Calculated properties

Sc2MnCuC (space group P4/mmm)
functional: r2SCAN
electrons per atom (filled shells, C 2p): 3.6
band centre from the Fermi level (filled shells, C 2p): -3.14 eV

ZrAu3 (space group Pmmn)
functional: r2SCAN
elastic constant (C44): 60.6 GPa
elastic constant (C55): 35.9 GPa
elastic constant (C66): 38.6 GPa

CaAg8Zn4 (space group I4/mmm)
functional: r2SCAN
elastic constant (C11): 147 GPa
elastic constant (C12): 62.4 GPa
elastic constant (C13): 66.5 GPa
elastic constant (C33): 134 GPa
elastic constant (C44): 19.4 GPa
elastic constant (C66): 24.9 GPa

YIr4Sn6 (space group I-42m)
functional: r2SCAN
elastic constant (C11): 235 GPa
elastic constant (C12): 83.1 GPa
elastic constant (C13): 87.8 GPa
elastic constant (C33): 252 GPa
elastic constant (C44): 60.2 GPa
elastic constant (C66): 39.2 GPa